Calculated properties

Crystal & Space group & Theory & Result \\
\hline
AgZn3 & Pmmn & DFT (r2SCAN) & V$_{zz}$(Ag) -1.06 ×10²¹ V/m²; EFG asymmetry parameter η at the Ag site 0.20 \\
cubic Cd1 Gd4 Pt1 & F$\bar{4}$3m, cubic & DFT (r2SCAN) & V$_{zz}$(Cd) 3.20 ×10²¹ V/m²; EFG asymmetry parameter η at the Cd site 0.00 \\
monoclinic As4 Nb1 Rb5 Sr1 & Cc, monoclinic & r²SCAN+rVV10 & V$_{zz}$(Sr) -6.12 ×10²¹ V/m²; EFG asymmetry parameter η at the Sr site 0.67; magnitude of the Sr quadrupole coupling constant 45.1 MHz; position of the highest-frequency peak in the strontium NQR spectrum 7.24 MHz; V$_{zz}$(Nb) 1.39 ×10²¹ V/m²; EFG asymmetry parameter η at the Nb site 0.87 \\
orthorhombic Cs1 F5 Hg1 Pd1 & Imma, orthorhombic & DFT (r2SCAN) & V$_{zz}$(Cs) -5.65 ×10²¹ V/m²; EFG asymmetry parameter η at the Cs site 0.18; magnitude of the Cs quadrupole coupling constant 0.469 MHz; position of the highest-frequency peak in the cesium NQR spectrum 0.100 MHz \\
La2Zn4In3Ga & P-4m2 & DFT (r2SCAN) & V$_{zz}$(La) 5.32 ×10²¹ V/m²; EFG asymmetry parameter η at the La site 0.13; magnitude of the La quadrupole coupling constant 26.5 MHz; position of the highest-frequency peak in the lanthanum NQR spectrum 5.67 MHz; V$_{zz}$(Ga) -6.56 ×10²¹ V/m²; EFG asymmetry parameter η at the Ga site 0.00 \\
cubic Al5 Cu1 Te8 & F$\bar{4}$3m, cubic & r²SCAN+rVV10 & V$_{zz}$(Cu) 0.00 ×10²¹ V/m² \\
KCu4MgV3O13 & P21/m & r²SCAN+U & V$_{zz}$(K) -0.79 ×10²¹ V/m²; EFG asymmetry parameter η at the K site 0.52; magnitude of the K quadrupole coupling constant 1.16 MHz; position of the highest-frequency peak in the potassium NQR spectrum 0.605 MHz; V$_{zz}$(Mg) 1.29 ×10²¹ V/m²; EFG asymmetry parameter η at the Mg site 0.83 \\
SrLa3Co & Cmmm & DFT (r2SCAN) & V$_{zz}$(Sr) -1.97 ×10²¹ V/m²; EFG asymmetry parameter η at the Sr site 0.21; magnitude of the Sr quadrupole coupling constant 14.5 MHz; position of the highest-frequency peak in the strontium NQR spectrum 2.41 MHz; V$_{zz}$(Co) 2.15 ×10²¹ V/m²; EFG asymmetry parameter η at the Co site 0.72 \\